Calculated properties

cyclo[C(C(CH$_2$)$_2$)CH(O)CHC(CH)CHCH]_ad + O_ad → cyclo[C(C(CH$_2$)$_2$)CH(O)CHC(C)CHCH]_ad + OH_ad on the (0001) surface of Ru by harmonic transition-state theory on optB88-vdW//rev-vdW-DF2 (remark: the same calculation in rev-vdW-DF2 missed its lab check on barriers) -> log10 of the forward rate coefficient in s⁻¹ per surface site at 200 °C, for unit coverages of the reactants -1.4, log10 of the forward rate coefficient in s⁻¹ per surface site at 300 °C, for unit coverages of the reactants 1.2, log10 of the forward rate coefficient in s⁻¹ per surface site at 400 °C, for unit coverages of the reactants 3.0, 300 °C reverse rate constant per site at unit coverages, log10(k/s⁻¹) 5.0
CH2CHC(O)CHCHC + O → CH2CHC(O)CHCC + OH reaction with all species adsorbed on Rh(211) by harmonic transition-state theory on rev-vdW-DF2 (remark: this method missed its lab check on barriers) -> log10 of the forward rate coefficient in s⁻¹ per surface site at 200 °C, for unit coverages of the reactants 1.1, log10 of the forward rate coefficient in s⁻¹ per surface site at 300 °C, for unit coverages of the reactants 3.2, log10 of the forward rate coefficient in s⁻¹ per surface site at 400 °C, for unit coverages of the reactants 4.7, 300 °C reverse rate constant per site at unit coverages, log10(k/s⁻¹) 2.1
Al$_2$O$_3$ (amorphous, 7.2 surface OH per nm²), surface Al atom (bonded to 4 O, and to F of the adsorbate; 1.5 Å below the adsorbate-free surface's top heavy atom) beside reacted SF4 (split into F2OS (with O from the slab, with no bond to the surface), HF (with H from the slab, with no bond to the surface) and F (on Al)), coverage = 0.90/nm2 by HSE06 ΔSCF on r2SCAN+rVV10 geometries (remark: its lab check passed, but had no case like this; one small patch, and a learned potential made the glass; the surface is metastable, as it has a lower form; its calibration, in a metal, may not carry over; other products may be lower) -> Al 2p3/2 XPS binding energy referred to the vacuum level of the surface before adsorption and calibrated to a single measured peak 79.83 eV
non-crystalline InGaZnO$_4$ formed by cooling at 3 kelvin per picosecond, O atom (of a hydroxyl; neighbours Ga at 1.87 Å (which has 4 O), Zn at 2.00 Å (4 O); H at 0.989 Å; 0.99 Å from the defect) at interstitial H (charge +1; as a hydroxyl; nearest metals Ga at 2.3 Å, Zn at 2.4 Å, Zn at 2.5 Å, Ga at 2.6 Å and Zn at 3.2 Å) by LAK ΔSCF on r2SCAN geometries (remark: a learned potential made the glass; without the cell's charged background, about 0.2 eV higher per unit of positive charge) -> O 1s core-level binding energy shift relative to the O average in the defect-free film 1.64 eV
the aqueous cleavage of the Si-Br bond of Si(SiH3)3-Br (a cluster model of silicon after a halogen's etch) by water (helped by NH3), 3 further explicit waters, etchant at 1 mol/L, an alternative to the lowest path found, associative path by ωB97M-V/C-PCM//B3LYP-D4 (remark: this method missed its lab check; rough, as a constrained structure stands in for a saddle) -> overall free-energy barrier ΔG‡ (25 °C, largest climb from the reactants or any earlier minimum) 34.5 kJ/mol
defect complex of an oxygen vacancy and an added fluorine atom near the a-HfO$_2$/a-InGa$_3$Zn$_2$O$_8$ heterointerface, depth in a-InGa$_3$Zn$_2$O$_8$ = 6.3 Å, relative to interface 1 by HSE06 hybrid DFT (remark: one site in one model; shallow levels aren't counted; includes a wider rearrangement of the stack) -> charge state stable throughout the band gap of amorphous InGa$_3$Zn$_2$O$_8$ 1 e
clean Cu(111) surface, one impact of a neutral 35 eV Ar atom, incident along the normal, on a line that passes 0.71 Å from Cu at the top and 1.90 Å from Cu at the top, slab at 0 K, at the moment of the greatest force on the projectile by PBEsol on r2SCAN geometries (remark: not checked against measurements; one trajectory, not a mean) -> potential energy relative to the slab at rest and the projectile at infinity 17.58 eV
gas-phase reaction cymene → cyclo[C(C(CH3)2)CHCHC(CH3)CHCH] + H, cymene: p-cymene by optB88-vdW//PBE0-D3(BJ) (remark: not checked against measurements) -> reaction enthalpy at 298 K 345.5 kJ/mol
second intermediate in the aqueous cleavage of the Ge-Ge bond of GeH2F-GeH3 (a cluster model of germanium) by water, 3 further explicit waters, in pure water, associative path; at this point: with the bond broken and a new group on the center by B3LYP-D4/C-PCM -> length of the Ge–Ge bond to the leaving group 4.659 angstrom, Ge-O bond length (entering group) 1.791 angstrom, angle between the newly formed bond and the leaving-group bond 46 deg
amorphous Al2SiO5, reaction Al-O + H2O → Al-OH + H-O of one molecule with one Al-O bond, at one 1.7 Å bond picked for a low transition state and for a low product, with the attacked Al bonded to 4 O, and the leaving O to 2 Al at an angle of 126° to the bond, before the molecule comes by r2SCAN+rVV10 (remark: a learned potential made the glass) -> Bader effective charge of the Al being attacked 2.48 e, QTAIM charge of the leaving O atom -1.62 e
amorphous In-Ga-Zn-O (In:Ga:Zn = 2:1:1), In atom (bonded to 5 O; 2.59 Å from the defect) at an O vacancy (charge 0; the missing O was bonded to 3 In and 1 Zn; nearest metals Zn at 1.7 Å, In at 1.8 Å, In at 2.2 Å, In at 2.6 Å and Zn at 3.5 Å) by r2SCAN meta-GGA (remark: not checked against measurements; a learned potential made the glass; with the core hole its sign may differ) -> initial-state In 1s core-level shift (CLS) from the mean In binding energy in the defect-free film 0.37 eV, defect-induced initial-state shift in the In 1s binding energy of the same atom 0.32 eV
amorphous SiO2 with 4.1 OH per nm², reaction O-H* + Ta(NMe2)5 → O-Ta(NMe2)4* + HNMe2 (Ta(NMe2)5 = pentakis(dimethylamido)tantalum) at a full inhibitor layer of acetic acid (bound by AcOH + OH* → C2H3O2* + H2O; 3.4 per nm²), 1.45 nm² cell, gas at 10 Pa by transition-state theory on rev-vdW-DF2//r2SCAN+rVV10 (remark: not checked against measurements; one patch of a glass that a learned potential made; the slab has a lower form; with estimated vibrations) -> common logarithm of the net per-site reaction rate in s⁻¹ at 150 °C, competition from other reactions ignored -18.1, common logarithm of the net per-site reaction rate in s⁻¹ at 250 °C, competition from other reactions ignored -15.6, common logarithm of the net per-site reaction rate in s⁻¹ at 350 °C, competition from other reactions ignored -13.9
the aqueous oxidation of the Ge-Si bond of GeH-Si at a corner of a ten-atom cage cut from silicon and capped with H, as on a (111) face, with Si elsewhere (a cluster model of SiGe) by H2O2, 3 further explicit waters, etchant at 1 mol/L, multistep oxidation by ωB97M-V/SMD//B3LYP-D4 (remark: this method missed its lab check) -> ΔG$_{RC}$ relative to isolated reactants (T = 25 °C) 26.3 kJ/mol, Gibbs energy of the uncleaved intermediate referenced to infinitely separated reactants at 25 °C 97.8 kJ/mol, Gibbs energy of the second transition state relative to the separated reactants (Ge-O forms, Ge-Si breaks, O-O breaks and 2 H transfers, 25 °C) 125.5 kJ/mol, ΔG of the product complex vs. separated reactants (25 °C) -374.9 kJ/mol
freestanding (100)-oriented cubic Fm-3m ZrO$_2$ thin film with a thickness of 8 cation layers, unpassivated, symmetry enforced by r2SCAN+rVV10 (remark: not checked against measurements; keeps its phase only while its symmetry is held) -> mean surface M–(μ_2-O) bond distance 1.96 angstrom, mean net Bader charge of surface O coordinated to 2 metal atoms -1.20 e, mean surface M–(μ_4-O) bond distance 2.26 angstrom, mean net Bader charge of surface O coordinated to 4 metal atoms -1.40 e
amorphous In-Ga-Zn-O (In:Ga:Zn = 1:1:2), In atom (bonded to 6 O; 3.63 Å from the defect) at interstitial H (charge -1; as H on metal; nearest metals Zn at 1.7 Å, Zn at 1.9 Å, In at 2.2 Å, Zn at 2.7 Å and Ga at 3.5 Å) by r2SCAN meta-GGA (remark: such values missed their lab check, which had only other elements; a learned potential made the glass; usually not the lowest form at this charge) -> C_Q (e²qQ/h) of ¹¹⁵In -286 MHz, EFG tensor asymmetry 0.46
the Σ15 (5-12)[11-2] symmetric tilt grain boundary in rock-salt MgO by DFT (PBEsol) (remark: from thin grains and few k-points, so it can be tenths of an eV off) -> highest occupied level relative to the bulk valence band maximum 0.12 eV, lowest unoccupied level relative to the bulk conduction band minimum -1.26 eV
supported Mo_2 cluster on W(110) with a half-monolayer (2×1) adlayer of O in 3-fold hollows, lowest-energy isomer located, incl. any surface reaction by DFT (PBEsol) (remark: the same calculation in r2SCAN+rVV10 missed its lab check; it reacts with the surface, and a lower structure may well be missing) -> cluster binding energy per atom vs. separated adatoms on the surface (positive = bound) 1.13 eV, formation energy per atom with respect to bulk metal 1.26 eV, binding energy per atom relative to free atoms (positive = bound) 5.86 eV
gas-phase reaction Al(NEtMe)3 + H2S → Al(NEtMe)2(SH) + HNEtMe by CCSD(T)//PBE0-D3(BJ) (remark: not checked against measurements) -> reaction enthalpy at 298 K -30.3 kJ/mol
pair of neutral Sr and I atoms in vacuum, ΔE = E$_{pair}$ − ΣE_atom, lowest electronic state identified by scalar-relativistic CCSD(T) (remark: not checked against measurements) -> interatomic potential at 2.6 Å -2.298 eV
an isolated pair of neutral Na and Ca atoms, lowest electronic state found, relative to the separate atoms by scalar-relativistic LDA (remark: not checked against measurements) -> interatomic potential at 0.9 Å 85.41 eV, interatomic potential at 1 Å 60.27 eV, interatomic potential at 1.1 Å 42.21 eV, interatomic potential at 1.2 Å 29.25 eV, interatomic potential at 1.3 Å 20.23 eV, interatomic potential at 1.4 Å 14.16 eV
an adlayer of acac on Co/Si-terminated CoSi2(110), 1.62 nm² cell, acac: acetylacetonate by r2SCAN+rVV10//rev-vdW-DF2 (remark: not checked against measurements; lies above a mixture of thinner and denser layers in rev-vdW-DF2) -> coverage-dependent average formation energy per adsorbate, θ = 4.3 nm⁻², relative to CH$_4$, H$_2$O and H$_2$ in the gas phase 5.38 eV
the gas-phase dissociation SiFI → SiF + I by r2SCAN-D4//ωB97X-D3(BJ) (remark: not checked against measurements) -> bond dissociation energy at 0 K 3.14 eV
Hf$_{0.5}$Zr$_{0.5}$O$_2$ + 25 at.% Ti (cation basis), orthorhombic Pbca, antipolar, zero external stress, random alloy modelled by one Hf$_{12}$Zr$_{12}$Ti$_8$O$_{64}$ SQS by DFT-LDA (remark: not checked against measurements) -> E − E_Pca2_1 -10.3 meV per formula unit
the gas-phase dissociative ionization e⁻ + TiCl(OH) → Ti(OH)⁺ + Cl + 2 e⁻ by r2SCAN-D4//ωB97X-D3(BJ) (remark: not checked against measurements; an electronic state is unsure) -> reaction threshold energy from thermochemistry at 0 K 11.62 eV